Computed values

Crystal & Space group & System & Theory & Softest optical mode frequency at q = 0 (negative if unstable) [1/cm] \\
\hline
Ga$_{3}$Pt$_{2}$ & P-3m1 & - & GGA-PBE & 78.06 \\
ZrReB4 & P-6m2 & - & SevenNet-l3i5 (machine-learned potential) & -117.6 \\
Cs4HfTiCl12 & R-3m & - & PET-OMat-S (machine-learned potential) & 19.70 \\
SnSi3Ge4 & Pmm2 & +2% biaxial strain in the (001) plane & GFN1-xTB (tight binding) & 50.59 \\